Compound; Symmetry; Method; Photon energy at which the direct absorption coefficient reaches 1 μm⁻¹ [eV]; Calculated energy difference ΔE (absorption onset minus band gap) [eV]; Photon energy at which the direct absorption coefficient reaches 10 μm⁻¹ [eV]; Direct optical absorption coefficient α at λ = 589 nm [per μm]; Ideal PCE at 0.5 μm absorber thickness (direct transitions only) [%]
Ca₃Ga₂Sn₂SiO₁₂; #142; r2SCAN shifted to the HSE06 gap; 5.13; 0.27; 5.85; 0.00; 0.0
LaSiO₃F; #190; r2SCAN shifted to the HSE06 gap; 7.44; 0.11; 7.67; 0.00; 0.0
C₁₄H₁₂Br₂N₂Pb; #15; r2SCAN+rVV10 shifted to the HSE06 gap; 3.34; 0.19; 3.87; 0.00; 2.1
CON6; Pnma; r2SCAN+rVV10 shifted to the HSE06 gap; 4.99; 0.05; 5.04; 0.00; 0.0
Rb₂Cu₂Si₈O₁₉; #11; r2SCAN shifted to the HSE06 gap; 4.71; 0.01; 4.71; 0.00; 0.0
MnIF; P21/c; r2SCAN+U+rVV10 shifted to the HSE06 gap; 4.44; 0.09; 5.08; 0.00; 0.0
BaPbBr4; P4/mmm; r2SCAN shifted to the HSE06 gap + spin-orbit coupling; 3.25; 0.15; 3.83; 0.00; 2.5
TeSe₃O₉; #9; r2SCAN shifted to the HSE06 gap; 3.70; 0.04; 3.84; 0.00; 0.5